DFT results

beta-LiAsSe2 | PBE+D3 | harmonic mean of the directional hole effective masses: 0.665 mₑ
SiGe (P21/m), +2% biaxial strain in the (001) plane | DFT-PBE | mean atomic volume: 23 Å^3/atom
alpha-Si3N4, -0.5% isotropic strain within the (11-20) plane | GFN1-xTB (tight binding) | strain energy: 0.590 meV per atom | average of the two in-plane principal stresses (tension taken as positive): -1.715 GPa
Au2O3 (Fdd2) | mBJ | computed electronic band gap: 2.0 eV